We ran r²SCAN on neutral antisite arsenic on the gallium sublattice (site 2 of 7) in Ga7As5Sb2 (space group Cm) (42-atom simulation cell) and found that its calculated ε(lowest unoccupied) − ε(highest occupied) is 0.000 eV.
When the (101) surface of CrCuAl (space group P4/nmm) (8.3 Å slab) is calculated with r²SCAN, the surface energy σ is 2.41 J/m^2.
When Pd substituting for In in PtIn2 (space group Fm-3m) (1 in 16) is calculated with HSE06 (remark: doubtful: it includes the strain energy of another functional's geometry), the substitutional energy is 0.48 eV.
We ran HSE06 on a neutral missing silver atom in SrAg2GaGe (space group I4mm) (25-atom cell, μ_i = μ_i(pure element)) (remark: doubtful: it includes the strain energy of another functional's geometry) and found that its ΔE_f is 0.97 eV.
When NaLiH6Si4O12 (space group Cc) is calculated with r2SCAN+D3(BJ) (remark: doubtful: it includes the strain energy of another functional's geometry), the NaH3Si2O6–LiH3Si2O6 mixing energy (Fdd2 endmembers as reference) is 0.384 meV atom⁻¹.
We ran PET-MAD-S 1.6+D3(BJ) (machine-learned potential) on SrCuInSe3 (space group P21/m) and found that its formation energy from the elements is -1.12 eV/atom.
We ran PBEsol on RbSrSb (space group P4/nmm) and found that its electron effective mass is 0.21 mₑ.
We ran optB88-vdW on indium incorporated on the aluminum sublattice in MgAl2Se4 (space group P-42m) (1 out of 8) and found that its calculated largest energy gap near the Fermi level is 1.900 eV and its calculated ε(lowest unoccupied) − ε(highest occupied) is 1.900 eV.
When Zr2Nb2C3 (space group R-3m) is calculated with PBEsol, the formation energy from the elements is -0.68 eV/atom.
When CaGe2O5 (space group P-1) is calculated with HSE06, the median optical transition energy is 11.67 eV.
We ran PBEsol on the (11-20) surface of ZrNbW2N4 (space group P-6m2) (5.9 Å film) and found that its work function Φ is 3.97 eV.
When CdHg3SeS3 (space group R3m) is calculated with mBEEF, the formation energy from the elements is -0.31 eV/atom.
When SnGeSi7C3 (space group Cm) is calculated with MS2 (remark: doubtful: it includes the strain energy of another functional's geometry), the formation energy from the elements is 0.41 eV/atom.
We ran r²SCAN on the (110) surface of SrCa5Mg4 (space group P4/mmm) (8.4 Å slab) and found that its surface energy σ is 0.56 J/m^2.
We ran HSE06 on a neutral missing tin atom in Ba3Au9Sn2 (space group C2/m) (28-atom cell, μ_i = μ_i(pure element)) (remark: doubtful: it includes the strain energy of another functional's geometry) and found that its ΔE_f is 1.02 eV.
When W3Mo2S5Se5 (space group Cm) is calculated with rVV10, the volume is 20.0 Å³/atom.
We ran OFR2 on RhSn (space group P63/mmc) (remark: doubtful: it includes the strain energy of another functional's geometry) and found that its formation energy from the elements is -0.45 eV/atom.
We ran r²SCAN on the (10-10) surface of alpha-UO3 (space group P-3m1) (19.5 Å slab) and found that its electron affinity χ is 5.73 eV.
We ran r²SCAN on La4N2Se3 (space group C2/c) and found that its cell length a is 13.39 Å, its b-axis length is 10.38 Å and its unit cell dimension c is 6.624 Å.
When the (001) surface of CaLa4N4 (space group I4/m) (5.3 Å slab) is calculated with r²SCAN, the surface energy σ is 0.39 J/m^2.
We ran HSE06+D3 on a 2D sheet of Te2O3F2 (space group P-1) (number of layers: 2) and found that its cleavage energy E_cl is 0.38 J/m^2.
When a neutral missing scandium atom (10-fold site) in Sc4Ir2In (space group R-3m) (49-atom simulation cell) is calculated with SG4, the electronic density of states near the Fermi level (within about 0.4 eV) is 0.677 states/eV per atom.
When BaCaMg (space group I4mm) is calculated with r²SCAN, the cell length a is 4.172 Å and the unit cell dimension c is 14.55 Å.
When palmierite-type Ba3Nb2O8 (space group R-3m) is calculated with sX-LDA, the calculated E_gap is 5.72 eV.